Calculated properties

Formula	Space group	System	Functional	Result
orthorhombic Sb2Se3	Pnma, no. 62	Ge atom occupying a Se lattice site (Ge_Se), Wyckoff 4c, CN = 3 (Sb), d_avg = 2.87 Å	HSE06 hybrid DFT	shortest Ge–Sb separation, defect charge -2 2.71 angstrom; off-center displacement of Ge (charge state -2) 0.23 angstrom
BiSbTe3	P2/m, no. 10	Ge atom occupying a Te lattice site (Ge_Te), ordered-alloy host, defect on the 2n Wyckoff position with 1 Sb and 2 Bi neighbours (mean distance 3.04 Å)	DD-RSH-CAM	shortest Ge–Sb separation, defect charge 0 2.80 angstrom; off-center displacement of Ge (charge state 0) 0.30 angstrom; shortest Ge–Sb separation, defect charge -2 2.80 angstrom; off-center displacement of Ge (charge state -2) 0.26 angstrom